First-principles data

Within r²SCAN, FeIrNi2 (Pmm2) is found to have a mean density of states in a window of roughly ±0.2 eV centred on EF of 0.678 states/eV per atom, a spin polarization ratio near the Fermi energy of -2.94 % and a largest single-site spin moment (m_max) of 3.236 Bohr magnetons.
BHf4NW2 (P-3m1) was studied in GGA-PBE, where its mean density of states in a window of roughly ±0.2 eV centred on EF equals 1.024 states/eV per atom.